Calculated properties

r2SCAN predicts that La2CuSi2 (010) (space group #12) (4.2 Å thick layer) has a surface energy of 1.19 J/m².
vdW-DF-C09 predicts that Ba2PI (11-20) (space group #166) (11.7 Å thick layer) (remark: doubtful: it includes the strain energy of another functional's geometry) has a surface energy of 0.76 J/m².
r2SCAN predicts that Pd4Au2Cu5 (100) (space group #12) (12.8 Å thick layer) has a surface energy of 1.68 J/m².
HSE06 predicts that Ca2SnO4 (100) (space group #55) (8.6 Å thick layer) has a surface energy of 1.68 J/m².
r2SCAN predicts that the (11-20) surface of Hf6CN2 (space group P-31m) (11.1 Å film) has a surface energy of 2.67 J/m².
r2SCAN gives Ga3Al2N2P3 (100) (space group #119) (5.4 Å thick layer) (remark: doubtful: the cells may differ in a second way, such as a distortion that only some of them made, so their differences needn't come from the stated change) a surface energy of 1.07 J/m².
HSE06 predicts that Fe3AlGe (10-11) (space group #166) (16.8 Å thick layer) (remark: doubtful: it includes the strain energy of another functional's geometry) has a surface energy of 1.83 J/m².
SevenNet-0 (machine-learned potential) predicts that B1 ZrN (001) (11.4 Å thick layer) has a surface energy of 1.15 J/m².
r2SCAN+rVV10 gives SrMg2CrN4 (010) (space group #31) (11.2 Å thick layer) a surface energy of 1.29 J/m².
vdW-DF3-opt2 predicts that Ag3Cu (11-20) (space group #166) (12.7 Å thick layer) (remark: doubtful: it includes the strain energy of another functional's geometry) has a surface energy of 1.22 J/m².
PBEsol gives TaCu5 (101) (space group #123) (7.8 Å thick layer) a surface energy of 2.11 J/m².
PBEsol predicts that the (010) surface of Rh3Zn2Al (space group Cmmm) (6.3 Å film) has a surface energy of 2.23 J/m².
LDA predicts that the (110) surface of CoNi5 (space group P4/mmm) (6.9 Å film) (remark: doubtful: it includes the strain energy of another functional's geometry) has a surface energy of 2.89 J/m².
MACE-MPA-0 (machine-learned potential) predicts that the (11-20) surface of HfZrCTe (space group P-3m1) (8.7 Å film) has a surface energy of 1.45 J/m².
PBEsol gives Nb2CuAl3 (10-10) (space group #194) (13.3 Å thick layer) a surface energy of 2.28 J/m².
r2SCAN gives the (100) surface of SrMgIn3 (space group I-4m2) (7.0 Å film) a surface energy of 0.79 J/m².
PBEsol gives Ti4CuBi2 (101) (space group #140) (4.4 Å thick layer) a surface energy of 1.44 J/m².
WC gives Ca4Ga2Al (10-11) (space group #166) (8.7 Å thick layer) (remark: doubtful: it includes the strain energy of another functional's geometry) a surface energy of 0.95 J/m².
PET-OMat-S (machine-learned potential) predicts that BaCo2F6 (11-20) (space group #162) (8.0 Å thick layer) has a surface energy of 0.49 J/m².
r2SCAN gives K4InBr5 (001) (space group #87) (6.5 Å thick layer) a surface energy of 0.12 J/m².
r2SCAN predicts that TaW (311) (space group #227) (7.7 Å thick layer) has a surface energy of 3.56 J/m².
rev-vdW-DF2 predicts that Mg8AuAl2 (001) (space group #71) (21.4 Å thick layer) (remark: doubtful: it includes the strain energy of another functional's geometry) has a surface energy of 0.79 J/m².
r2SCAN gives MgVRu2 (110) (space group #123) (6.3 Å thick layer) a surface energy of 2.42 J/m².
r2SCAN predicts that TiTaWAl (110) (space group #99) (4.6 Å thick layer) has a surface energy of 2.40 J/m².
HSE06 predicts that the (100) surface of MgGa2SiN4 (space group I-42m) (9.1 Å film) (remark: doubtful: it includes the strain energy of another functional's geometry) has a surface energy of 3.48 J/m².
LDA gives MgNi (10-10) (space group #194) (12.9 Å thick layer) (remark: doubtful: it includes the strain energy of another functional's geometry) a surface energy of 1.61 J/m².
PBEsol predicts that the (110) surface of TaRh4Al5 (space group P4/mmm) (4.2 Å film) has a surface energy of 2.15 J/m².
PET-OMat-S (machine-learned potential) predicts that Nb3IrPt2 (101) (space group #123) (5.5 Å thick layer) has a surface energy of 2.22 J/m².
MACE-MPA-0 (machine-learned potential) gives Y6Sb5Se (010) (space group #12) (19.2 Å thick layer) a surface energy of 1.04 J/m².
LDA gives Ni2AuAgSn4 (010) (space group #12) (6.1 Å thick layer) (remark: doubtful: it includes the strain energy of another functional's geometry) a surface energy of 1.28 J/m².
PBEsol gives Ru2GeSn (110) (space group #123) (4.4 Å thick layer) a surface energy of 1.53 J/m².
r2SCAN gives TiAu2Cu (110) (space group #123) (8.4 Å thick layer) a surface energy of 1.38 J/m².